| compound | space group | system | theory | remark | result |
|---|---|---|---|---|---|
| rhombohedral LaAlO3 | R-3c | Ru on La's site, with the pure elements as reservoirs | HSE | a hybrid suits this metal reservoir poorly; not checked against measurements | midgap formation energy 9.43 eV; preferred defect charge q with the electron chemical potential at mid-gap -1 e; formation energy at the VBM for charge state +3 5.80 eV; formation energy at the VBM for charge state +1 7.69 eV; formation energy at the VBM for charge state 0 9.48 eV; formation energy at the VBM for charge state -1 12.17 eV |
| niobium diboride (NbB2) | P6/mmm | sodium diffusing by the vacancy mechanism, occupying the Nb lattice site, associated with a missing Nb atom | r²SCAN | - | Q_Bader(Na), lowest-energy state 0.79 e; μ(Na) in the lowest-energy state 0 μ_B; ground-state relaxation volume -4.1 Å3; shortest Na-B distance in the lowest-energy state 2.44 Å; shortest Na-Nb distance in the lowest-energy state 3.10 Å |